Calculated properties

[r²SCAN] HgMnRb2Cl6 (R-3, no. 148), (10-10) slab, 8.4 Å film (remark: not the ground state): calculated band gap = 1.88 eV
[HSE06] WTa2, film, in (110) orientation,, about 9 Å thick ({611} on the underlying cubic axes), with Nb for the outermost W: work function = 3.44 eV
[r²SCAN] HgSb2 (I41/amd, no. 141), (110) slab, 6.2 Å film: calculated band gap = 0.00 eV
[BEEF-vdW] Nb3CrC4 (Pm-3m): net moment = 0.24 μB per atom
[GGA-PBEsol] ordered Mg0.5Zn0.5Se (I-42d, no. 122): volume = 24.2 Å³ per atom
[PET-OMat-S (machine-learned potential)] alpha-P3N5 (C2/c, no. 15), Si substituting for N (Si_N) (site 3 of 3), 1 in 30: substitution energy = 4.94 eV
[GGA-PBEsol] PdIrHfSc (F-43m, no. 216), (110) slab, 9.2 Å film (remark: doubtful): density of states within about 0.2 eV of the Fermi level = 0.620 states/eV per atom
[HSE06] Ir6Ta7 (R-3m, no. 166), (10-11) slab, 4.5 Å film (remark: doubtful: it includes the strain energy of another functional's geometry): surface energy = 3.04 J/m²
[DD-RSH-CAM] wolframite-type TaScO4 (P2/c, no. 13), Hf substituting for Sc (Hf_Sc), 1 in 4 (remark: doubtful: the moment doesn't fit the electron count, so bands are partly filled on this k-mesh): calculated widest gap near the Fermi level = 6.209 eV, calculated gap between filled and empty levels = 0.000 eV, net spin moment of the cell = 0.750 μB, largest spin moment on one atom = 0.165 μB
[HISS] CaSnO3, (110) film, about 12 Å thick (on the ordered crystal's own axes), with Ba for the outermost Ca (remark: doubtful: the cells may differ in a second way, such as a distortion that only some of them made, so their differences needn't come from the stated change): ionization potential = 5.97 eV
[r²SCAN] Cd2SnO4 (Pbam), Zn substituting for Sn, 1 in 4: net spin moment of the cell = 2 μB, largest spin moment on one atom = 0.285 μB
[GGA-PBEsol] Sn6Cu3AuCo2 (P312, no. 149), (11-20) slab, 7.0 Å film: calculated band gap = 0.00 eV